Q: What does ωB97M(2)//PBE0-D3(BJ) give for the gas-phase reaction PH2(NEt2) → PH + HNEt2 (remark: not checked against measurements; the products need a change of spin)?
A: The single-step barrier height in enthalpy at 298 K is 212.3 kJ mol⁻¹.

Task: estimate the r²SCAN-D4 on a saddle from the learned potential OrbMol-v2 result for the gas-phase oxidative addition Ru(PhEt) + H2 → RuH2(PhEt) (PhEt: ethylbenzene) (remark: not checked against measurements; DFT didn't confirm this saddle).
Answer: transition-state electronic energy relative to the separated reactants (triplet path, step 1 of 2) -5.1 kJ/mol

Q: What does r²SCAN on r²SCAN+rVV10 geometries give for a P atom (bonded to 3 Ru of the surface) of reacted PH3 (split into P (on Ru) and 3 × H (on Ru)) on bare Ru(0001) (coverage 0.99 per nm²) (remark: other products may be lower)?
A: The ground-state q_Bader(P) is -0.06 e, the Bader charge on P in the core-hole state, including the charge of the hole is -0.40 e and the Bader electrons gained by the adsorbate upon core-hole creation (overestimates the charge transfer) is 1.34.

Q: What does PBE0-D3(BJ)/SMD//B3LYP-D4 give for the NH3-assisted H2O2 oxidation of the Si-Si bond of the Si model cluster Si(SiH3)F2-SiH3 in aqueous solution (3 more explicit waters, c(etchant) = 1 mol/L, etchant preassembled, oxidation in multiple steps) (remark: this method missed its lab check)?
A: The Gibbs free energy of the reactant complex relative to the separated reactants at 25 °C is 24.7 kJ mol⁻¹, the G_rel of the Si–O bond-forming, H-transfer transition state TS1 (25 °C, zero at separated reactants) is 24.5 kJ mol⁻¹, the free energy ΔG of the reaction intermediate referenced to infinitely separated reactants (adduct, 25 °C) is -6.1 kJ mol⁻¹, the Gibbs free energy of TS2 (Si–O bond formation, Si–Si and O–O bond cleavage) relative to the separated reactants at 25 °C is 11.9 kJ mol⁻¹ and the Gibbs free energy of the product complex relative to the separated reactants at 25 °C is -532.3 kJ mol⁻¹.

Q: What does PBE0-D3(BJ)//ωB97X-D3(BJ) give for the gas-phase DI channel e⁻ + InFBr2 → 2e⁻ + InBr2⁺ + F (remark: not checked against measurements)?
A: The thermodynamic energy threshold E_thr at 0 K is 12.11 eV.

Q: What does DFT-PBEsol give for HfO2 in P21/c (baddeleyite-type, a < b < c setting, β = 100°, fully relaxed uniaxial tension in the [10-1] direction) (remark: the same calculation in r2SCAN missed its lab check; the functionals may not fail in the same way)?
A: The ideal strength in tension (first peak of the true stress vs. strain curve) is 17.5 GPa.

Q: What does LAK on r²SCAN geometries give for a Ga atom (neighbours O at 1.83, 1.88, 1.89 and 2.00 Å; nearest metal Ga at 2.93 Å; 2.23 Å from the defect) at an O vacancy (charge +1; the missing O was bonded to 1 In and 2 Ga; nearest metals Ga at 1.7 Å, Ga at 2.2 Å, In at 2.5 Å, Ga at 3.1 Å and Ga at 3.4 Å) in amorphous mixed oxide of indium, gallium and zinc in the atomic proportions 1:4:1 (remark: not checked against measurements; a learned potential made the glass; the isotropic part lacks core polarization; this form is never the stable one in HSE06)?
A: The Fermi contact term of the ⁶⁹Ga nucleus is 73.0 MHz, the gallium-69 principal hyperfine value of least magnitude is 64.0 MHz, the intermediate-magnitude ⁶⁹Ga A-tensor principal component is 65.0 MHz and the principal ⁶⁹Ga HFCC (largest in magnitude) is 91.0 MHz.

Task: estimate the r²SCAN+rVV10 result for Ir/Ir(111), single adatom at a B-type step with alternating Ir and Mg edge atoms (remark: the adatom is metastable, as it's lower once it enters or rearranges the surface; the added element's arrangement is assumed).
Answer: E(step foot) − E(terrace) -1.008 eV